Computed values

DFT (PBEsol) run on Ca5Ge3H (I4/mcm), neutral Ge vacancy (9-fold site), 36-atom cell, from the pure elements (remark: doubtful: it relaxed to a cell whose proportions differ from the given one's by over 8%) finished: formation energy E_f = 1.29 eV
OFR2 run on hexagonal VNiP (P-62m) (remark: doubtful: the average over energy may be far from the value at the Fermi level itself, and can even change the other way) finished: density of states N(E) averaged over approximately EF ± 0.4 eV = 0.901 states/eV per atom
vdW-DF run on orthorhombic NbVMoSi2 (Cmmm) (remark: doubtful: it includes the strain energy of another functional's geometry) finished: ΔE_mix vs. P4/mbm Nb2MoSi2 and P4/mbm V2MoSi2 = 13.40 meV atom⁻¹
DFT (PBEsol) run on tetragonal Ti5Ru4Pd (P4/mmm), V_{Pd}×, 40-atom host supercell finished: density of states N(E) averaged over approximately EF ± 0.4 eV = 0.558 states/eV per atom
DFT (r2SCAN) run on monoclinic ScCu2InO4 (C2/m), Ni_{Cu} (site 2 of 3), 1 of 8 replaced finished: net μ_spin per cell = 1 μB, maximum local spin moment = 0.964 μB
DFT (PBEsol) run on L12 VCo3, Cd_{Co}, 1 of 24 replaced finished: density of states N(E) averaged over approximately EF ± 0.4 eV = 0.988 states/eV per atom
DFT (r2SCAN) run on SiAsS, sheet finished: EA = 3.77 eV
PBEsol+D3 run on TlGeSbBr6 (P312), neutral Cu interstitial, 27-atom cell, from the pure elements (remark: doubtful: it includes the strain energy of another functional's geometry) finished: formation energy E_f = 2.21 eV
optB88-vdW run on TiNbNi (Ima2), (010) surface, 12.1 Å film finished: density of states N(E) averaged over approximately EF ± 0.2 eV = 1.180 states/eV per atom
DFT (r2SCAN) run on Au3In5Sn (Imm2) finished: a-axis lattice constant = 4.651 Å, lattice constant b = 13.97 Å, c-axis lattice parameter = 6.639 Å, crystallographic density Dx = 9.883 g/cm³, average nearest-neighbour interatomic distance = 2.846 Å, minimum distance between any two atoms = 2.836 Å
rev-vdW-DF2 run on WAs2 (Cmc21) finished: density of states N(E) averaged over approximately EF ± 0.2 eV = 0.211 states/eV per atom
HSE06+D3 run on InGa4Al3Se8 (P3m1), neutral In-on-Al antisite (site 3 of 3), 64-atom cell finished: computed largest energy gap near the Fermi level = 1.956 eV, computed E_gap (HOMO-LUMO) = 1.956 eV
DFT (PBEsol) run on cubic TiMnIrGe (F-43m), V_{Ti}×, 32-atom host supercell (remark: doubtful: the moment doesn't fit the electron count, so bands are partly filled on this k-mesh) finished: net μ_spin per cell = 3.778 μB, maximum local spin moment = 1.208 μB
TM run on HfTi3C2N2 (R3m), (11-20) surface, 7.7 Å film (remark: doubtful: it includes the strain energy of another functional's geometry) finished: surface energy σ = 3.49 J/m2
DFT (PBEsol) run on monoclinic Ge2Si (P2_1), V_{Si}× (site 1 of 2), Si-rich limit, 24-atom supercell finished: formation energy E_f = 2.14 eV
BEEF-vdW run on orthorhombic LiH2OCl (Pmma), P_{O}, 1 of 8 replaced (remark: doubtful: it includes the strain energy of another functional's geometry) finished: energy of substitution = 5.25 eV
r2SCAN+rVV10 run on rhombohedral LiInSe2 (R-3m) finished: V/N = 21.3 Å³/atom
hybrid DFT (HSE06) run on hexagonal ordered LiBaP0.5Sb0.5 (P-6m2), (11-20) face, 9.4 Å slab finished: average nearest-neighbour interatomic distance = 2.757 Å, slab thickness between the outermost nuclei = 9.426 Å, minimum distance between any two atoms = 2.251 Å
MGGAC run on rhombohedral Ta2Mn3Ge (R-3m) finished: density of states N(E) averaged over approximately EF ± 0.4 eV = 0.696 states/eV per atom, degree of spin polarisation around EF = 2.46 %, maximum local spin moment = 2.314 μB
DFT (r2SCAN) run on NpSi2 (C2/c), neutral Np vacancy, 24-atom cell, Si-rich (remark: doubtful: it includes the strain energy of another functional's geometry) finished: formation energy E_f = 1.94 eV
DFT (PBEsol) run on trigonal ordered Mg0.25Cd0.75Se0.75Te0.25 (P3m1), (11-20) face, 6.5 Å slab finished: EA = 3.85 eV
DFT (PBEsol) run on monoclinic ordered Mg0.5Zn0.5S0.5Se0.5 (Pm) finished: largest normal-mode wavenumber at the simulation cell's Brillouin-zone center = 354.2 cm⁻¹, ΔE_mix vs. Pmn21 Zn2SSe and Pmn21 Mg2SSe = 15.40 meV atom⁻¹
DFT (PBEsol) run on Zr4NiCu (P4/mcc), neutral Zr vacancy, 24-atom cell, from the pure elements finished: formation energy E_f = 2.54 eV
hybrid DFT (HSE06) run on CdTe, Pb_{Cd}, 1 of 16 replaced finished: computed largest energy gap near the Fermi level = 1.370 eV, computed E_gap (HOMO-LUMO) = 1.370 eV; vs lab value: undoped CdTe (zincblende, F-43m): band gap 1.49 eV (298 K, direct)
hybrid DFT (HSE06) run on hexagonal MoN (P6_3/mmc), As_{Mo} (site 1 of 2), 1 of 16 replaced finished: density of states N(E) averaged over approximately EF ± 0.4 eV = 0.279 states/eV per atom
hybrid DFT (HSE06) run on orthorhombic Sc6ZnCd4Si (Amm2) finished: E_form = -0.38 eV per atom
SevenNet-l3i5 (machine-learned potential) run on tetragonal Zn2OSe (I-42d) finished: G_VRH = 27.15 GPa, Young's modulus (Voigt–Reuss–Hill average) = 73.61 GPa, elastic stiffness coefficient c11 = 105.0 GPa, elastic stiffness coefficient c12 = 72.13 GPa, elastic stiffness coefficient c13 = 76.51 GPa, elastic stiffness coefficient c33 = 105.7 GPa
HISS+SOC run on orthorhombic Rb2AgNbS4 (Fddd), (010) face, 13.5 Å slab finished: ionization energy = 5.76 eV
DFT (r2SCAN) run on rhombohedral MgYAu4Al2 (R-3m), V_{Al}×, 32-atom host supercell finished: density of states N(E) averaged over approximately EF ± 0.4 eV = 0.355 states/eV per atom
hybrid DFT (HSE06) run on tetragonal Mg3Pt12Ag (P4/mmm), Mg_{Pt}× (site 3 of 5), 32-atom host supercell finished: density of states N(E) averaged over approximately EF ± 0.4 eV = 0.583 states/eV per atom
DFT (r2SCAN) run on triclinic Sr3Pt4Ga7 (P-1), Fe_{Pt} (5-fold site), 1 of 8 replaced finished: density of states N(E) averaged over approximately EF ± 0.4 eV = 0.432 states/eV per atom, degree of spin polarisation around EF = -5.97 %, net μ_spin per cell = 2.605 μB, maximum local spin moment = 2.815 μB
DFT (r2SCAN) run on Zr4GeC2As, (11-20) thin film, ~8 Å thick finished: computed E_gap = 0.00 eV